Simulation summary

| formula | case | method | remark | result |
|---|---|---|---|---|
| am-Ga₂O₃ | Ga atom (bonded to 4 O at 1.81 to 1.85 Å), quenched sample no. 7, free of defects | DFT (r2SCAN) | such values missed their lab check; a learned potential made the glass | ⁷¹Ga quadrupolar coupling constant C_Q -9.1 MHz; electric field gradient asymmetry parameter 0.49 |
| amorphous In-Ga oxide (In:Ga = 1:5) | Ga atom (bonded to 4 O; 3.89 Å from the defect) at an O vacancy holding one H (charge -1; as H on metal; the missing O was bonded to 3 Ga; nearest metals Ga at 1.9 Å, Ga at 2.1 Å, Ga at 2.2 Å, Ga at 3.2 Å and Ga at 3.3 Å) | HSE06 on r2SCAN geometries | such values missed their lab check; a learned potential made the glass; metals trap two of the electrons, and in HSE06 such forms are almost never as stable as charge +1 | ⁷¹Ga quadrupolar coupling constant C_Q -17.0 MHz |
| amorphous In-Ga mixed oxide with a molar In-to-Ga ratio of 1:2 | Ga atom (neighbours O at 1.82, 1.95, 2.05 and 2.18 Å; H at 1.54 Å; nearest metal Ga at 2.74 Å; 1.54 Å from the defect) at an O vacancy holding one H (charge -1; as H on metal; the missing O was bonded to 1 In and 2 Ga; nearest metals Ga at 1.5 Å, In at 1.6 Å, Ga at 2.3 Å, Ga at 3.3 Å and In at 3.4 Å) | LAK on r2SCAN geometries | such values missed their lab check; a learned potential made the glass; metals trap two of the electrons, and in HSE06 such forms are almost never as stable as charge +1 | ⁷¹Ga quadrupolar coupling constant C_Q -33.8 MHz; electric field gradient asymmetry parameter 0.42 |
| amorphous In-Ga-Zn oxide (In:Ga:Zn = 1:4:1) | Ga atom (bonded to 4 O at 1.84 to 1.89 Å), defect-free, quenched sample 8 | DFT (r2SCAN) | such values missed their lab check; a learned potential made the glass | ⁷¹Ga quadrupolar coupling constant C_Q -17.5 MHz; electric field gradient asymmetry parameter 0.28 |
| amorphous Ga-Zn mixed oxide with a molar Ga-to-Zn ratio of 5:1 | Ga atom (bonded to 4 O at 1.81 to 1.88 Å) (the highest in coupling of 3 such), quenched sample no. 5, free of defects | HSE06 on r2SCAN geometries | such values missed their lab check; a learned potential made the glass | ⁷¹Ga quadrupolar coupling constant C_Q 23.7 MHz |